Calculated properties

compound	case	method	remark	net Ru loading per cycle at T = 100 °C [atoms/nm²]
thermal atomic layer deposition of ruthenium on Ru(10$\bar{1}$5) with Ru(C$_{6}$H$_{6}$)(CHD) as precursor and H$_{2}$ as co-reactant	doses: 10 Pa for 2 s then 100 Pa for 10 s, with 5 s purges, chd: 1,3-cyclohexadiene	a mean-field microkinetic model on r2SCAN+rVV10//rev-vdW-DF2 (worse than guessing on published processes)	this model missed its lab check; every site acts as a step edge in the model; the precursor already loosens a ligand as it lands; the model has no sink for the precursor's carbon, so any that stays limits growth; no growth of Ru; that may be false, as this functional puts deposition too far uphill	0.00